First-principles data

According to r²SCAN molecular dynamics, one impact of a neutral 15 eV He atom on clean (100) surface of tungsten (incident along the normal, on a line that passes 1.63 Å from W at the top and 1.06 Å from W 1.5 Å below the top, slab at 0 K, at the moment of the greatest force on the projectile) (remark: one trajectory, not a mean) has a force on the bombarding species of 37.6 eV/Å, a d(projectile–nearest W) of 1.18 Å, a depth of the projectile relative to the highest host atom (positive below, negative above) of 1.47 Å and a kinetic energy E_kin of the bombarding particle of 1.40 eV. According to r²SCAN molecular dynamics, one impact of a neutral 25 eV Ar atom on a-SiO₂ with 1.4 free OH/nm² (incident along the normal, on a line that passes 0.34 Å from O 0.6 Å below the top and 1.46 Å from Si 1.2 Å below the top, slab at 0 K, at the moment of the greatest force on the projectile) (remark: one trajectory, not a mean; a learned potential made the glass) has a force on the bombarding species of 25.3 eV/Å, a d(projectile–nearest O) of 1.67 Å and a depth of the projectile relative to the highest host atom (positive below, negative above) of -0.63 Å. According to r²SCAN molecular dynamics, one impact of a neutral 5 eV Ar atom on (0001) plane of graphite (incident at 45° from the normal, on a line that passes 1.42 Å from C at the top and 0.43 Å from C at the top, slab at 0 K, at the moment of the greatest force on the projectile) (remark: one trajectory, not a mean) has a force on the bombarding species of 5.1 eV/Å, a d(projectile–nearest C) of 2.35 Å and a depth of the projectile relative to the highest host atom (positive below, negative above) of -2.07 Å. According to r²SCAN molecular dynamics, one impact of a neutral 25 eV Ar atom on chlorinated monoclinic HfO2(-111), with 2.3 terminal Cl and 6.9 bridging Cl per nm² (incident along the normal, aimed at a point 0.1 Å from the highest Hf atom, on a line that passes 0.10 Å from Hf at the top and 1.27 Å from O 1.5 Å below the top, slab at 0 K, at the moment of the greatest force on the projectile) (remark: one trajectory, not a mean) has a force on the bombarding species of 54.6 eV/Å, a d(projectile–nearest Hf) of 1.64 Å, a depth of the projectile relative to the highest host atom (positive below, negative above) of -1.55 Å and a kinetic energy E_kin of the bombarding particle of 1.41 eV. According to r²SCAN molecular dynamics, one impact of a neutral 25 eV Ar atom on F/Si(100) at a coverage of 13.5 atoms/nm² (starting from the clean p(2×2) buckled-dimer surface) (incident along the normal, on a line that passes 0.72 Å from F 1.0 Å above the top and 1.81 Å from Si 0.2 Å below the top, slab at 0 K, at the moment of the greatest force on the projectile) (remark: one trajectory, not a mean) has a force on the bombarding species of 26.9 eV/Å, a d(projectile–nearest F) of 1.58 Å, a depth of the projectile relative to the highest host atom (positive below, negative above) of -2.09 Å and a kinetic energy E_kin of the bombarding particle of 12.90 eV. According to r²SCAN molecular dynamics, one impact of a neutral 25 eV Ar atom on Mo(110), with half a layer of O in threefold hollows (2×1) (incident along the normal, on a line that passes 0.72 Å from O 1.1 Å above the top and 0.97 Å from Mo 0.1 Å below the top, slab at 0 K, at the moment of the greatest force on the projectile) (remark: one trajectory, not a mean) has a force on the bombarding species of 25.8 eV/Å, a d(projectile–nearest Mo) of 1.80 Å, a depth of the projectile relative to the highest host atom (positive below, negative above) of -1.48 Å and a kinetic energy E_kin of the bombarding particle of 1.66 eV. According to r²SCAN molecular dynamics, one impact of a neutral 4 eV Xe atom on bare Pt(111) (incident at 45° from the normal, on a line that passes 1.08 Å from Pt at the top and 1.87 Å from Pt at the top, slab at 0 K, at the moment of the greatest force on the projectile) (remark: one trajectory, not a mean) has a force on the bombarding species of 4.7 eV/Å, a d(projectile–nearest Pt) of 2.41 Å, a depth of the projectile relative to the highest host atom (positive below, negative above) of -1.97 Å and a kinetic energy E_kin of the bombarding particle of 1.93 eV.